First-principles data

With r2SCAN+rVV10, we obtain for 2H-molybdenum(IV) telluride in P63/mmc a vibrational free energy (50 K) of 29 meV/atom, a vibrational free energy (100 K) of 25 meV/atom, a vibrational free energy (200 K) of 4 meV/atom, a vibrational free energy (298 K) of -27 meV/atom, a vibrational free energy (600 K) of -166 meV/atom and a vibrational free energy (1000 K) of -410 meV/atom. With r2SCAN+rVV10, we obtain for ZnSrBaP2 in Cmc21 a vibrational free energy (50 K) of 29 meV/atom, a vibrational free energy (100 K) of 24 meV/atom, a vibrational free energy (200 K) of 3 meV/atom, a vibrational free energy (298 K) of -29 meV/atom, a vibrational free energy (600 K) of -170 meV/atom and a vibrational free energy (1000 K) of -417 meV/atom. With r2SCAN+rVV10, we obtain for K2HgSnSe4 in I-42m a vibrational free energy (50 K) of 20 meV/atom, a vibrational free energy (100 K) of 13 meV/atom, a vibrational free energy (200 K) of -16 meV/atom, a vibrational free energy (298 K) of -56 meV/atom, a vibrational free energy (600 K) of -223 meV/atom and a vibrational free energy (1000 K) of -504 meV/atom. With r²SCAN, we obtain for BaZn2(BO3)2 in P-1 a vibrational free energy (50 K) of 86 meV/atom, a vibrational free energy (100 K) of 83 meV/atom, a vibrational free energy (200 K) of 72 meV/atom, a vibrational free energy (298 K) of 53 meV/atom, a vibrational free energy (600 K) of -36 meV/atom and a vibrational free energy (1000 K) of -205 meV/atom. With r²SCAN, we obtain for Al3O3N in R-3m a vibrational free energy (50 K) of 93 meV/atom, a vibrational free energy (100 K) of 93 meV/atom, a vibrational free energy (200 K) of 90 meV/atom, a vibrational free energy (298 K) of 82 meV/atom, a vibrational free energy (600 K) of 27 meV/atom and a vibrational free energy (1000 K) of -98 meV/atom. Calculations on Ru2Fe2Sr8O13 in C2/m with r2SCAN+U yield a vibrational free energy (50 K) of 51 meV/atom, a vibrational free energy (100 K) of 49 meV/atom, a vibrational free energy (200 K) of 36 meV/atom, a vibrational free energy (298 K) of 15 meV/atom, a vibrational free energy (600 K) of -89 meV/atom and a vibrational free energy (1000 K) of -284 meV/atom. With r2SCAN+rVV10, we obtain for RbAuBr3 in C2/m a vibrational free energy (50 K) of 14 meV/atom, a vibrational free energy (100 K) of 3 meV/atom, a vibrational free energy (200 K) of -33 meV/atom, a vibrational free energy (298 K) of -82 meV/atom, a vibrational free energy (600 K) of -274 meV/atom and a vibrational free energy (1000 K) of -589 meV/atom. With r²SCAN, we obtain for SnCuBiS4 in Imma a vibrational free energy (50 K) of 31 meV/atom, a vibrational free energy (100 K) of 26 meV/atom, a vibrational free energy (200 K) of 6 meV/atom, a vibrational free energy (298 K) of -25 meV/atom, a vibrational free energy (600 K) of -163 meV/atom and a vibrational free energy (1000 K) of -405 meV/atom. With r2SCAN+rVV10, we obtain for SmNaTe2 in R-3m a vibrational free energy (50 K) of 18 meV/atom, a vibrational free energy (100 K) of 11 meV/atom, a vibrational free energy (200 K) of -18 meV/atom, a vibrational free energy (298 K) of -58 meV/atom, a vibrational free energy (600 K) of -227 meV/atom and a vibrational free energy (1000 K) of -510 meV/atom. Calculations on Hg3Se2Cl2 in I213 with r2SCAN+rVV10 yield a vibrational free energy (50 K) of 18 meV/atom, a vibrational free energy (100 K) of 9 meV/atom, a vibrational free energy (200 K) of -23 meV/atom, a vibrational free energy (298 K) of -66 meV/atom, a vibrational free energy (600 K) of -244 meV/atom and a vibrational free energy (1000 K) of -539 meV/atom. With r2SCAN+rVV10, we obtain for Ni3Cs2Se4 in Fmmm a vibrational free energy (50 K) of 27 meV/atom, a vibrational free energy (100 K) of 21 meV/atom, a vibrational free energy (200 K) of -3 meV/atom, a vibrational free energy (298 K) of -37 meV/atom, a vibrational free energy (600 K) of -187 meV/atom and a vibrational free energy (1000 K) of -445 meV/atom. Calculations on PdHg2Rb2Cl8 in C2/m with r2SCAN+rVV10 yield a vibrational free energy (50 K) of 24 meV/atom, a vibrational free energy (100 K) of 16 meV/atom, a vibrational free energy (200 K) of -12 meV/atom, a vibrational free energy (298 K) of -51 meV/atom, a vibrational free energy (600 K) of -214 meV/atom and a vibrational free energy (1000 K) of -491 meV/atom. Calculations on β-Ta in P42/mnm with r²SCAN yield a vibrational free energy (50 K) of 23 meV/atom, a vibrational free energy (100 K) of 18 meV/atom, a vibrational free energy (200 K) of -5 meV/atom, a vibrational free energy (298 K) of -41 meV/atom, a vibrational free energy (600 K) of -192 meV/atom and a vibrational free energy (1000 K) of -453 meV/atom. Calculations on Ni8Ir in I4/mmm with r²SCAN yield a vibrational free energy (50 K) of 37 meV/atom, a vibrational free energy (100 K) of 35 meV/atom, a vibrational free energy (200 K) of 21 meV/atom, a vibrational free energy (298 K) of -4 meV/atom, a vibrational free energy (600 K) of -120 meV/atom and a vibrational free energy (1000 K) of -334 meV/atom. Calculations on bismuth iron oxide in C2/c with r2SCAN+U yield a vibrational free energy (50 K) of 55 meV/atom, a vibrational free energy (100 K) of 52 meV/atom, a vibrational free energy (200 K) of 40 meV/atom, a vibrational free energy (298 K) of 19 meV/atom, a vibrational free energy (600 K) of -82 meV/atom and a vibrational free energy (1000 K) of -273 meV/atom. Calculations on CuGaO2 in Pna21 with r²SCAN yield a vibrational free energy (50 K) of 57 meV/atom, a vibrational free energy (100 K) of 53 meV/atom, a vibrational free energy (200 K) of 38 meV/atom, a vibrational free energy (298 K) of 15 meV/atom, a vibrational free energy (600 K) of -94 meV/atom and a vibrational free energy (1000 K) of -295 meV/atom. Calculations on BaB2S4 in P21/c with r²SCAN yield a vibrational free energy (50 K) of 63 meV/atom, a vibrational free energy (100 K) of 60 meV/atom, a vibrational free energy (200 K) of 48 meV/atom, a vibrational free energy (298 K) of 29 meV/atom, a vibrational free energy (600 K) of -68 meV/atom and a vibrational free energy (1000 K) of -252 meV/atom. Calculations on AlZnAgF6 in P-31c with r²SCAN yield a vibrational free energy (50 K) of 53 meV/atom, a vibrational free energy (100 K) of 51 meV/atom, a vibrational free energy (200 K) of 37 meV/atom, a vibrational free energy (298 K) of 15 meV/atom, a vibrational free energy (600 K) of -90 meV/atom and a vibrational free energy (1000 K) of -286 meV/atom. With r2SCAN+rVV10, we obtain for AgRb2Cl3 in Pnma a vibrational free energy (50 K) of 18 meV/atom, a vibrational free energy (100 K) of 10 meV/atom, a vibrational free energy (200 K) of -20 meV/atom, a vibrational free energy (298 K) of -61 meV/atom, a vibrational free energy (600 K) of -234 meV/atom and a vibrational free energy (1000 K) of -522 meV/atom. Calculations on silver(I) dicyanamide in P3121 with r2SCAN+rVV10 yield a vibrational free energy (50 K) of 109 meV/atom, a vibrational free energy (100 K) of 105 meV/atom, a vibrational free energy (200 K) of 90 meV/atom, a vibrational free energy (298 K) of 68 meV/atom, a vibrational free energy (600 K) of -31 meV/atom and a vibrational free energy (1000 K) of -211 meV/atom. Calculations on LaGe in Cmcm with r²SCAN yield a vibrational free energy (50 K) of 21 meV/atom, a vibrational free energy (100 K) of 15 meV/atom, a vibrational free energy (200 K) of -11 meV/atom, a vibrational free energy (298 K) of -48 meV/atom, a vibrational free energy (600 K) of -207 meV/atom and a vibrational free energy (1000 K) of -477 meV/atom. Calculations on Sr3Al2P4 in C2/c with r²SCAN yield a vibrational free energy (50 K) of 39 meV/atom, a vibrational free energy (100 K) of 36 meV/atom, a vibrational free energy (200 K) of 20 meV/atom, a vibrational free energy (298 K) of -6 meV/atom, a vibrational free energy (600 K) of -127 meV/atom and a vibrational free energy (1000 K) of -346 meV/atom. With r²SCAN, we obtain for SrBa2TeO6 in R-3 a vibrational free energy (50 K) of 55 meV/atom, a vibrational free energy (100 K) of 51 meV/atom, a vibrational free energy (200 K) of 37 meV/atom, a vibrational free energy (298 K) of 14 meV/atom, a vibrational free energy (600 K) of -94 meV/atom and a vibrational free energy (1000 K) of -295 meV/atom. With r2SCAN+rVV10, we obtain for Al5CuTe8 in C2 a vibrational free energy (50 K) of 30 meV/atom, a vibrational free energy (100 K) of 25 meV/atom, a vibrational free energy (200 K) of 2 meV/atom, a vibrational free energy (298 K) of -32 meV/atom, a vibrational free energy (600 K) of -177 meV/atom and a vibrational free energy (1000 K) of -428 meV/atom.